DFT-r2SCAN gives an orthorhombic AuGaMg(2 1 0) slab (Pnma, #62) a surface energy γ of 0.74 J/m^2.